Calculated properties

According to PBEsol, a (001) slab of cobalt disulfide in Pa-3, no. 205 (5.4 Å thick film) has a largest spin moment on one atom of 0.798 μB.
At the TASK level, Hf2Ir2Co2ZnIn in P-4m2 shows a magnetic moment of 0.17 μB/atom.
According to r2SCAN, Te substituting for P in rock-salt ScP in Fm-3m (1 in 27) has a substitution energy of 0.51 eV.
According to PBEsol, carbon replacing nitrogen (CN) in magnesium lanthanum nitride MgLa4N in P-1, no. 2 (1 of 6 replaced) has a substitution energy of 2.58 eV.
At the LDA level, a (110) slab of low-cristobalite aluminium phosphate in C2221, no. 20 (10.2 Å thick film) (remark: doubtful: it includes the strain energy of another functional's geometry) shows a surface energy of 0.97 J/m2.
At the CAM-B3LYP level, indium replacing cadmium (InCd) in cesium potassium cadmium antimonide CsKCd2Sb2 in P-3m1, no. 164 (1 of 8 replaced) (remark: doubtful: a missing or small moment may come from starting with too little spin, or none) shows a calculated widest gap near the Fermi level of 0.521 eV, a calculated gap between filled and empty levels of 0.000 eV, a net spin moment of the cell of 0.000 μB and a largest spin moment on one atom of 0.000 μB.
At the rev-vdW-DF2 level, the (11-20) surface of Pd3AuSn6 in R-3m (6.6 Å film) (remark: doubtful) shows a density of states within about 0.2 eV of the Fermi level of 0.520 states/eV per atom.
At the PBEsol level, Ru substituting for Sn in L12 Ni3Sn in Pm-3m (1 in 8) shows a density of states within about 0.4 eV of the Fermi level of 0.904 states/eV per atom, a spin polarisation near the Fermi level of -2.25 %, a net spin moment of the cell of 2.137 μB and a largest spin moment on one atom of 0.807 μB.
At the r2SCAN level, a neutral sodium vacancy defect (VNa) in sodium copper sulfide NaCu4S4 in P-3m1, no. 164 (36-atom supercell, referenced to the pure elements) shows a formation energy of 2.04 eV.
According to PBEsol, the (10-11) surface of CoCu6 in R-3m (10.8 Å film) has a work function of 4.71 eV.
According to HSE06+D3(BJ), a neutral selenium vacancy defect (VSe) (site 5 of 8) in ZrHf4Se8Te2 in P3m1, no. 156 (supercell size: 45 atoms) has a density of states within about 0.4 eV of the Fermi level of 0.221 states/eV per atom.
At the PBEsol level, the lithium copper oxide Li5CuO4 in C2/m, no. 12 (remark: doubtful) shows a hole mass (harmonic mean over directions) of 3.135 m_e.
According to HSE06, chromium replacing titanium (CrTi) (site 2 of 2) in hafnium titanium ruthenium oxide HfTi2RuO8 in Pmmm, no. 47 (1 of 6 replaced) (remark: not the ground state) has a density of states within about 0.4 eV of the Fermi level of 0.010 states/eV per atom, a net spin moment of the cell of 10 μB and a largest spin moment on one atom of 2.628 μB.
According to LDA, a neutral titanium vacancy defect (VTi) in titanium ruthenium boride Ti2RuB2 in P4/mbm, no. 127 (supercell size: 30 atoms) has a density of states within about 0.4 eV of the Fermi level of 0.351 states/eV per atom.
At the HSE06 level, gallium replacing mercury (GaHg) in Ba-Hg compound BaHg2 in Imma, no. 74 (1 of 16 replaced) shows a density of states within about 0.4 eV of the Fermi level of 0.629 states/eV per atom.
According to BLYP, BaSrSi in Pnma has a bulk modulus of 25 GPa.
According to r2SCAN, a (101) slab of Sc-Zr-Ni compound Sc4ZrNi5 in P4/mmm, no. 123 (6.1 Å thick film) has a density of states within about 0.2 eV of the Fermi level of 0.722 states/eV per atom.
According to HSE06, a (010) slab of copper titanium germanide CuTiGe in Pnma, no. 62 (7.6 Å thick film) (remark: doubtful: it includes the strain energy of another functional's geometry) has a surface energy of 1.87 J/m2.
At the PBEsol level, the Co-Ir-In compound Co3IrIn8 in P422, no. 89 shows a formation energy of -0.05 eV/atom.
At the PBEsol+SOC level, M'-type lutetium tantalate shows a calculated widest gap near the Fermi level of 3.910 eV and a calculated gap between filled and empty levels of 3.910 eV.
At the LDA level, tin replacing gallium (SnGa) in La-Y-Ga compound LaY2Ga6 in P-31m, no. 162 (1 of 18 replaced) shows a density of states within about 0.4 eV of the Fermi level of 0.420 states/eV per atom.
At the PBEsol level, the Au-Ga-Sn compound Au5Ga2Sn2 in P-1, no. 2 shows a volume of 19.7 Å³/atom.
According to r2SCAN+D3(BJ), Nb substituting for Ge in alpha-cristobalite GeO2 in P41212 (1 in 8) has a calculated widest gap near the Fermi level of 4.250 eV and a calculated gap between filled and empty levels of 0.000 eV. Experiment gives undoped GeO2 (amorphous) an optical gap of 5.6 eV (absorption edge, fused glass).
According to PBEsol, gallium replacing mercury (GaHg) in beryllium mercury telluride BeHg3Te4 in P-43m, no. 215 (1 of 12 replaced) (remark: doubtful) has a substitution energy of -0.07 eV.
At the HSE06 level, the zirconium tantalum carbide Zr4Ta2C5 in C2/m, no. 12 (remark: doubtful: it includes the strain energy of another functional's geometry) shows a formation energy of -0.97 eV/atom.
According to r2SCAN+SOC, a neutral arsenic vacancy defect (VAs) (site 1 of 2) in La8As4PSe3 in R-3m, no. 166 (32-atom supercell, referenced to the pure elements) (remark: doubtful: it includes the strain energy of another functional's geometry) has a formation energy of 4.32 eV.
At the SevenNet-0 (machine-learned potential) level, the (10-10) surface of HfN in P63/mmc (8.1 Å film) shows a surface energy of 1.95 J/m2.
According to WC, Hf3Cr3AsP2 in P-62m (remark: doubtful: it includes the strain energy of another functional's geometry) has an energy of mixing from HfCrP and HfCrAs in the P-62m structure of 29.75 meV/atom.
According to HSE06, Mn substituting for Si in Zn2SiO4-V in Imma (1 in 4) (remark: doubtful: it includes the strain energy of another functional's geometry) has a substitution energy of 5.03 eV.
At the PBEsol level, the (110) surface of TiTaMoCo in F-43m (6.5 Å film) shows a surface energy of 2.79 J/m2.
According to MS-PBEl, Au4Ag in I4/mmm has a density of states within about 0.4 eV of the Fermi level of 0.254 states/eV per atom.
According to PBEsol+U, Y substituting for Ti in ilmenite-type ZnTiO3 in R-3 (1 in 8) (remark: doubtful: the moment doesn't fit the electron count, so bands are partly filled on this k-mesh) has a net spin moment of the cell of 0.747 μB and a largest spin moment on one atom of 0.063 μB.